[ωB97M-V/C-PCM//B3LYP-D4] Si-Si bond of Si(OH)-Si at a corner of an H-terminated ten-atom silicon cluster (a (111) surface model), oxidized by H2O2 in the presence of HF in water, stepwise oxidation mechanism, with 3 additional explicit waters, etchant as a preformed complex at 1 M (remark: this method missed its lab check; the change with temperature is unreliable): log10 of the per-bond transition state theory rate in s⁻¹ at 80 °C with 1 M preformed etchant complex = -4.6
[ωB97M-V/C-PCM//B3LYP-D4] Si–O bond-breaking step in the wet etching of SiO2 (modeled by the Si(OSiH3)2F-OSiH3 cluster) by aqueous HO2⁻ with retention of the etchant's O–O bond, plus 3 explicit H2O, etchant conc. 1 M, proceeding associatively (remark: this method missed its lab check; the change with temperature is unreliable; another of the molecules may react from a side branch more easily): per-bond log10 TST rate (rate in s⁻¹) for 1 M etchant at T = 80 °C = 3.1
[ωB97M-V/C-PCM//B3LYP-D4] neutral hydrolysis of the B–O bond of the borosilicate glass model cluster B(OH)2–OSi(OH)3 in water, pure water, 6 explicit water molecules added, via the associative pathway (remark: this method missed its lab check; the change with temperature is unreliable): log10 of the Eyring rate constant per bond (s⁻¹) in pure water at 80 °C = 4.6, log10 of the Eyring rate constant per bond (s⁻¹) in pure water at 160 °C = 4.1
[LC-ωPBE-D3(BJ)/SMD//B3LYP-D4] Ge–O scission by HF2⁻(aq) in the Ge(OH)3-OSiH3 cluster representing the oxide of SiGe, plus 2 explicit H2O, etchant conc. 1 M, proceeding associatively (remark: this method missed its lab check; the change with temperature is unreliable): per-bond log10 TST rate (rate in s⁻¹) for 1 M etchant at T = 80 °C = 4.9
[LC-ωPBE-D3(BJ)/SMD//B3LYP-D4] aqueous Al(OH)2(H2O)-SbH2 + H3PO4 reaction (Al–Sb cleavage, AlSb cluster model), 3 extra explicit H2O, [etchant] = 1 M, incoming ligand coordinates to the metal first (remark: this method missed its lab check; the change with temperature is unreliable; the metal has fewer neighbors than in many solids, so may react far more easily than its film; the metal may hold too few waters; ωB97M-V's barriers on metals are below measured ones): per-bond log10 TST rate (rate in s⁻¹) for 1 M etchant at T = 80 °C = 7.4
[LC-ωPBE-D3(BJ)/SMD//B3LYP-D4] NH3-assisted hydrolysis of the Si–Si bond in the silicon cluster model Si(SiH3)3-SiH3 in aqueous solution, plus 3 explicit H2O, etchant conc. 1 M, proceeding associatively (remark: this method missed its lab check; the change with temperature is unreliable): per-bond log10 TST rate (rate in s⁻¹) for 1 M etchant at T = 80 °C = -6.6
[ωB97M-V/SMD//B3LYP-D4] F⁻ attack on a Si(OSiH3)2F-OSiH3 cluster representing SiO2 with Si–O bond rupture in aqueous medium, plus 3 explicit H2O, etchant conc. 1 M, proceeding associatively (remark: this method missed its lab check; the change with temperature is unreliable; rough, as its top isn't a saddle): per-bond log10 TST rate (rate in s⁻¹) for 1 M etchant at T = 80 °C = 0.2
[ωB97M-V/C-PCM//B3LYP-D4] cleavage of the Si–O bond in Si(CH3)(OH)2-OSiH3, a molecular model of low-k organosilicate glass, by the OH⁻ ion in water, 1 additional explicit water molecule(s), etchant 1 mol/L, associative pathway (remark: this method missed its lab check; the change with temperature is unreliable; with so few waters the barrier may be far off): per-bond log10 TST rate (rate in s⁻¹) for 1 M etchant at T = 80 °C = 5.8